First-principles data

We ran hybrid DFT (HSE06) on In$_{3}$AlN$_{2}$As$_{2}$ (P3m1) and found that its ΔE$_{f}$ is 0.02 eV/atom.